Crystal & System & Theory & Remark & Result \\
\hline
freestanding anatase-phase (I41/amd) TiO$_{2}$ nanosheet with (100) faces and 8 cation layers & 2×1 cell, with 10 H2O taken up on each face per 72 Å² cell & r²SCAN on r²SCAN+rVV10 geometries & not checked against measurements; these methods wrongly put other TiO2 phases below rutile & total energy minus the energies of bulk rutile (P42/mnm) and isolated H$_{2}$O at 0 K -302.6 meV per cation; excess energy of the underlying bulk polymorph over bulk rutile (P42/mnm) -42.5 meV per cation \\
gas-phase dissociation BH(NHMe)2 → BH(NHMe) + NHMe & - & ωB97M-V//ωB97X-D3(BJ) & not checked against measurements & bond dissociation energy at 0 K 5.30 eV \\